CaHfSb2 (R3m) was studied in r2SCAN+rVV10, where its unscreened plasma energy of free electrons equals 2.79 eV, its least unscreened plasma energy over polarisations equals 2.61 eV, its lowest plasmon equals 14.67 eV, its sunlight absorbed by an opaque piece equals 57 %, its daylight through a 10 nm film equals 42 % and its width of hyperbolic range equals 0.00 eV.